Calculated properties

At the transition-state theory on optB88-vdW//r2SCAN+rVV10 level, tricarbonyl(trimethylenemethane)ruthenium adsorbed on a full inhibitor layer of trimethoxy(propyl)silane (bound by Si(nPr)(OMe)3 + H* → SiC5H13O2* + CH4O; 2.8 per nm²), less one molecule per cell, on amorphous SiO2 with 4.1 OH per nm² (1.45 nm² cell) (remark: not checked against measurements; one patch of a glass that a learned potential made; the slab has a lower form; with estimated vibrations) shows an activation energy of non-dissociative desorption at 250 °C (Arrhenius) of 0.97 eV, a log10 of the molecular desorption rate constant in s⁻¹ at 150 °C of 6.0, a log10 of the molecular desorption rate constant in s⁻¹ at 250 °C of 8.2 and a log10 of the molecular desorption rate constant in s⁻¹ at 350 °C of 9.7.

According to transition-state theory on optB88-vdW//r2SCAN+rVV10, MoO2Br2 adsorbed on a full inhibitor layer of acetic acid (bound by AcOH + NH2* → C2H3O2* + NH3; 4.3 per nm²), less one molecule per cell, on a-Si3N4 with 4.3 NH2/nm² and 4.3 NH/nm² (A = 1.16 nm² per cell) (remark: not checked against measurements; one patch of a glass that a learned potential made; the slab has a lower form; with estimated vibrations) has an activation energy of non-dissociative desorption at 400 °C (Arrhenius) of 1.30 eV, a log10 of the molecular desorption rate constant in s⁻¹ at 250 °C of 5.3, a log10 of the molecular desorption rate constant in s⁻¹ at 400 °C of 8.1 and a log10 of the molecular desorption rate constant in s⁻¹ at 550 °C of 9.9.

According to transition-state theory on r2SCAN+rVV10, methoxo(methyl)bis(methylcyclopentadienyl)hafnium adsorbed on a full inhibitor layer of butanethiol (bound by BuSH → C4H9* + S* + ½ H2; 2.7 per nm²) on bare tungsten(110) (A = 1.48 nm² per cell) (remark: not checked against measurements; with estimated vibrations) has an activation energy of non-dissociative desorption at 250 °C (Arrhenius) of 0.80 eV, a base-10 logarithm of the Arrhenius A factor for non-dissociative desorption in s⁻¹ at 250 °C of 18.8, a log10 of the molecular desorption rate constant in s⁻¹ at 150 °C of 9.2, a log10 of the molecular desorption rate constant in s⁻¹ at 250 °C of 11.1 and a log10 of the molecular desorption rate constant in s⁻¹ at 350 °C of 12.3.

According to transition-state theory on r2SCAN+rVV10, bis(acetylacetonato)dicarbonylruthenium adsorbed on a full inhibitor layer of (dimethylamino)trimethylsilane (bound by SiMe3(NMe2) → SiC5H14N* + ½ H2; 1.9 per nm²) on bare ruthenium(0001) (A = 1.57 nm² per cell) (remark: not checked against measurements; the inhibitors move aside, over an unknown barrier; with estimated vibrations) has an activation energy of non-dissociative desorption at 250 °C (Arrhenius) of 1.62 eV, a base-10 logarithm of the Arrhenius A factor for non-dissociative desorption in s⁻¹ at 250 °C of 20.4, a log10 of the molecular desorption rate constant in s⁻¹ at 150 °C of 1.1, a log10 of the molecular desorption rate constant in s⁻¹ at 250 °C of 4.8 and a log10 of the molecular desorption rate constant in s⁻¹ at 350 °C of 7.3.